Computed values

silanol-terminated SiO₂(101) in the α-cristobalite structure, αOH = 4.9 OH/nm² (single silanols only), reaction O-V(NEtMe)3* → O-V(NEtMe)(NMeCHMe)* + HNEtMe (hydrogen transfer between ligands; following O-H* + V(NEtMe)4 → O-V(NEtMe)3* + HNEtMe; the grafted V is bonded to one O of the surface), slab model with a 1.63 nm² lateral cell
functional: r2SCAN+rVV10
product-state bond length of the newly formed V–C bond: 2.04 Å